DFT-PBEsol gives W5Re2 in C2/m an a of 18.05 Å, a unit cell dimension b of 4.420 Å, a unit-cell parameter c of 2.717 Å, a theoretical density of 19.90 g/cm³, a mean distance to the closest neighbouring atom of 2.682 Å and a lattice angle β of the conventional cell of 96.08 °.

r2SCAN+D3(BJ) predicts that Li substituting for Mg (site 1 of 2) in Mg3H4O5 in P-3m1 (1 in 12) has an a of 3.056 Å, a unit-cell parameter c of 11.80 Å and a relative change in volume per atom of -0.604 %.

DFT (r2SCAN) predicts that Mn substituting for Co in CoNiB in Ima2 (25% Mn) has an a of 4.228 Å, a unit cell dimension b of 5.013 Å, a unit-cell parameter c of 4.981 Å, an average distance from the dopant site to its 15 nearest neighbors of 2.494 Å and a relative change in volume per atom of 2.499 %.

DFT-PBEsol predicts that a Te_Bi center in half-Heusler MgCuBi in F-43m (sublattice concentration 1/8) has an a of 6.338 Å, an average distance from the dopant site to its 4 nearest neighbors of 2.728 Å and a relative change in volume per atom of 0.167 %.

DFT-PBE predicts that Al2AsP in P-4m2 has an a of 3.976 Å and a unit-cell parameter c of 5.621 Å.

DFT-PBE gives W4Mo in Fmmm an a of 3.180 Å, a unit cell dimension b of 4.494 Å, a unit-cell parameter c of 22.52 Å, a theoretical density of 17.16 g/cm³, a mean distance to the closest neighbouring atom of 2.752 Å and a shortest interatomic distance d_min of 2.751 Å.

PBE+D3(BJ) predicts that InGaSeTe in R3m has an a of 4.045 Å, a unit-cell parameter c of 24.96 Å, a theoretical density of 5.510 g/cm³, a mean distance to the closest neighbouring atom of 2.635 Å and a mean interlayer distance of 8.319 Å.

DFT-PBE predicts that HfTi2N3 in Immm has an a of 3.089 Å, a unit cell dimension b of 4.361 Å and a unit-cell parameter c of 9.264 Å.